Y2S2Te [I4/mmm] | WC | hole effective mass (harmonic mean over directions): 0.436 m₀
Mg2As2O7 [P-1], on the lattice of Mg2V2O7 | DFT (PBEsol) (remark: doubtful) | hole effective mass (harmonic mean over directions): 4.882 m₀
CTe2 [P42/mnm, #136], pressurized to 2 GPa | HSE06 hybrid DFT (remark: doubtful) | hole effective mass (harmonic mean over directions): 0.337 m₀
AgAuSnO2 (silver gold tin oxide) [C2/c, #15] | LAK (remark: doubtful) | hole effective mass (harmonic mean over directions): 0.493 m₀
CaBaSbBr [R-3m, #166] | HSE06 hybrid DFT (remark: doubtful) | hole effective mass (harmonic mean over directions): 2.944 m₀
monoclinic NbInO4, +2% (001) biaxial strain | AM05 | hole effective mass (harmonic mean over directions): 2.012 m₀
BaZrTi2O7 [C2] | AM05 (remark: doubtful) | hole effective mass (harmonic mean over directions): 3.443 m₀
Na2ThP2 (sodium thorium phosphide) [P-3m1, #164] | HSE06 hybrid DFT (remark: doubtful) | hole effective mass (harmonic mean over directions): 0.950 m₀
In4Al2P5As [P3m1], -0.8% biaxial strain in the (0001) plane | r2SCAN meta-GGA | hole effective mass (harmonic mean over directions): 0.273 m₀ | energy relative to the unstrained structure: 1.553 meV atom⁻¹ | mean biaxial stress (tension positive): -1.271 GPa
ordered GaTe0.25Se0.75 [Cm, #8], uniaxial ε_[010] = +2.4%, ε⊥ = 0 | r2SCAN+D3(BJ) | hole effective mass (harmonic mean over directions): 0.305 m₀ | energy relative to the unstrained structure: 4.034 meV atom⁻¹ | σ (uniaxial, tension positive): 2.127 GPa
SnZrS2Se2 [P3m1, #156], +1.2% (0001) biaxial strain | DFT-LDA | hole effective mass (harmonic mean over directions): 0.617 m₀
COS [R3m, #160], (10-10)-plane biaxial strain: +2%, cell clamped out of plane | r2SCAN+rVV10 (remark: doubtful) | hole effective mass (harmonic mean over directions): 3.503 m₀